Computed values

chlorinated monoclinic HfO2(-111), with 9.2 Cl per nm², ligand transfer Cl* + SiI(CH3)3 → I* + SiCl(CH3)3, which hands I to a top Hf atom (originally bonded to 4 O and 3 Cl), 1.31 nm² cell by rev-vdW-DF2//r2SCAN+rVV10 (remark: r2SCAN+rVV10 missed its lab check on barriers; a lower path may exist; includes the strain of a crowded layer) -> E_a from the adsorbed state 2.00 eV, transition-state energy relative to the separated reactants 1.62 eV
otherwise clean GaAs(001) with the β2(2×4) reconstruction, reaction AsH3(g) + CH3* → AsH2* + CH4(g) (exchange with a surface group; the molecule's H atom bonds to the surface group's C atom, and the rest of the molecule stays on the surface) at a surface Ga atom at the trench's edge, neighbouring As capped by H, 2.55 nm² simulation cell by HSE06-D3(BJ)//r2SCAN+rVV10 (remark: not checked against measurements) -> E_a from the adsorbed state 1.24 eV, transition-state energy relative to the separated reactants 0.40 eV, overall energy barrier including desorption (largest rise from any state to a later one) 1.24 eV
Si0.5Ge0.5(100)-(2×1), with one Cl on each dimer atom, etch step (*Si)SiCl3 → *SiCl + SiCl2(g) (SiCl2 leaving; once the site has reacted with 2 HCl), at the Si that starts bonded to Cl at 2.04, Cl at 2.04, Cl at 2.04 and Si at 2.38 Å, whose 2.04 Å bond breaks, whose 2.38 Å bond breaks, 1.22 nm² cell by RPBE//r2SCAN+rVV10 (remark: r2SCAN+rVV10 missed its lab check on barriers; includes the strain of a crowded layer; one random arrangement of the alloy) -> E_a 1.36 eV
(0001) surface of β-Si3N4 covered with NH2 (6.0 nm⁻²) and NH (6.0 nm⁻²), reaction N-H* + TiCp(NMe2)3 → N-Ti(C5H5)(NMe2)2* + HNMe2 (first ligand exchange), periodic cell with a 1.50 nm² cross section by HSE06-D3(BJ)//r2SCAN+rVV10 with a ωB97M-V cluster correction (remark: r2SCAN+rVV10 missed its lab check on barriers) -> activation energy E_a measured from the adsorbed state 1.60 eV, transition-state energy relative to the separated reactants 0.73 eV, transition-state energy relative to the adsorbed products 0.17 eV
bare GaSb(110), reaction AsH2C(CH3)3(g) → AsHC(CH3)3* + H* (dissociative adsorption; AsHC(CH3)3 goes to the Ga atom and H to the Sb atom) at two bonded surface atoms (bare Ga and bare Sb), 1.58 nm² slab cell by RPBE//r2SCAN+rVV10 (remark: r2SCAN+rVV10 missed its lab check on barriers) -> E_a from the adsorbed state 1.21 eV, transition-state energy relative to the separated reactants 1.16 eV, reverse activation energy 0.94 eV
α-cristobalite SiO2(101) with 4.9 NH2 per nm², etch step (*O)2SiF2 + HF(g) + NH3(g) → (*O)SiF3 + *OH + NH3(g) (HF breaking the Si-O back bond, with NH3 as the proton's relay; once the site has reacted with 1 HF), periodic slab with a lateral area of 1.63 nm² by rev-vdW-DF2//r2SCAN+rVV10 (remark: r2SCAN+rVV10 missed its lab check on barriers; the products lie above the transition state; the saddle covers only part of the step; the surface is metastable, as it has a lower form) -> E_a (from the adsorbed state) 0.44 eV, transition-state energy relative to the separated reactants -0.74 eV
vitreous HfSiO4, reaction Si-O + NH3 → Si-NH2 + H-O of one molecule with one Si-O bond, typical-bond average, N = 3 by r2SCAN+rVV10 (remark: barely checked against measurements; a learned potential made the glass; probably about 0.2 eV too low, to judge by coupled cluster on molecules; the search is unsure in glasses with a metal; at some sites the attacked bond doesn't fully break; the search may have missed a lower form; includes the molecule's move from another atom, where it may react more easily; at some sites a higher saddle may lie on the way) -> E_a (from the molecule's lowest state next to the bond) 2.41 eV
Ge(110), with one H on each top Ge atom, etch step (*Ge)(*GeH)2Ge• + CF4(g) → (*Ge)(*GeH)2GeF + CF3(g) (the dangling bond taking F from CF4), 1.36 nm² cell by HSE06-D3(BJ)//r2SCAN+rVV10 with a ωB97M-V cluster correction (remark: r2SCAN+rVV10 missed its lab check on barriers; semilocal DFT tends to lower or remove radicals' barriers) -> E_a (from the adsorbed state) 1.93 eV, transition-state energy relative to the separated reactants 1.81 eV, transition-state energy relative to the adsorbed products 1.18 eV, overall energy barrier (largest increase from any state to a subsequent one, including desorption) 1.93 eV
Cl-terminated Si(111) with one Cl per top-layer Si atom, etch step (*Si)3SiCl + Br(g) → (*Si)2SiBrCl + *Si• (Br• breaking the Si-Si back bond), lateral cell area of 1.15 nm² by HSE06-D3(BJ)//r2SCAN+rVV10 (remark: this method missed its lab check on barriers; semilocal DFT tends to lower or remove radicals' barriers) -> E_a from the adsorbed state 1.11 eV, reverse activation energy 0.56 eV
clean GaN(10-10), etch step *GaBr + HBr(g) → *GaBr-Br + H (on 1 N), where Br is shared with Ga (HBr splitting its H-Br bond; once the site has reacted with 1 HBr), periodic slab with a lateral area of 0.99 nm² by HSE06-D3(BJ)//r2SCAN+rVV10 (remark: not checked against measurements; a barrierless path may exist; the molecule first splits at other atoms; the saddle may be that of another motion) -> kinetic barrier relative to an intermediate state 0.42 eV, transition-state energy relative to the separated reactants -0.67 eV
H-terminated diamond(111), one H per top-layer C atom, etch step (*C)3CH + HF(g) → (*C)2CHF + *CH (HF breaking the C-C back bond), periodic slab with a lateral area of 0.88 nm² by HSE06-D3(BJ)//r2SCAN+rVV10 with a CCSD(T) cluster correction (remark: r2SCAN+rVV10 missed its lab check on barriers) -> E_a (from the adsorbed state) 5.89 eV, transition-state energy relative to the separated reactants 5.81 eV, reverse activation energy 0.66 eV
vitreous GeSe2, reaction Se-Se + CH3OH → Se-OCH3 + H-Se of one molecule with one Se-Se bond, at one typical 2.34 Å bond, attacked Se bonded to 1 Se and 1 Ge, leaving Se bonded to 1 Se and 1 Ge at 98° to the bond by r2SCAN+rVV10 (remark: barely checked against measurements; a learned potential made the glass; other bonds change too; probably about 0.2 eV too low, to judge by coupled cluster on molecules) -> E_a (from the molecule's lowest state next to the bond) 2.31 eV
a-Al2O3 surface, OH coverage 7.2 nm⁻², reaction O-H* + AlMe3 → O-AlMe2* + CH4 (first ligand exchange), 1.11 nm² slab cell by ωB97M-V//r2SCAN+rVV10 (remark: r2SCAN+rVV10 missed its lab check on barriers; one patch of a glass that a learned potential made) -> E_a from the adsorbed state 0.49 eV, transition-state energy relative to the separated reactants -1.33 eV, barrier for the back reaction of the adsorbed products 2.24 eV
vitreous HfAl2O5, reaction Hf-O + NH3 → Hf-NH2 + H-O of one molecule with one Hf-O bond, one site picked for a low-lying product, d(Hf–O) = 1.96 Å, ∠Hf–O–Hf = 139°, attacked Hf bound to 6 O, leaving O to 2 Hf by r2SCAN+rVV10 (remark: barely checked against measurements; a learned potential made the glass; other bonds change too; probably about 0.2 eV too low, to judge by coupled cluster on molecules; the search is unsure in glasses with a metal; includes the molecule's move from another atom, where it may react more easily; leaves out any barrier to the bond's final parting) -> E_a (from the molecule's lowest state next to the bond) 1.02 eV
hydroxylated cubic bixbyite In2O3(111) with 3.4 bridging OH groups per nm², reaction O-H* + Si2Cl6 → O-Si(SiCl3)Cl2* + HCl (first ligand exchange; SiCl3 = trichlorosilyl), 1.78 nm² slab cell by r2SCAN+rVV10 (remark: this method missed its lab check on barriers; a more strongly bound state lies off this path; other bonds change too) -> E_a from the adsorbed state 0.49 eV
vitreous Ta2O5, reaction Ta-O + CH3OH → Ta-OCH3 + H-O of one molecule with one Ta-O bond, single typical site: bond length 1.84 Å, Ta under attack with 6 O neighbors, departing O with 2 Ta neighbors and a bond angle of 145° by PBE0-D3(BJ) on r2SCAN+rVV10 geometries (remark: barely checked against measurements; a learned potential made the glass; other bonds change too; probably about 0.2 eV too low, to judge by coupled cluster on molecules; the search is unsure in glasses with a metal; includes the molecule's move from another atom, where it may react more easily; the attacked bond doesn't fully break; a higher saddle may lie on the way; the search may have missed a lower form) -> E_a (from the molecule's lowest state next to the bond) 1.28 eV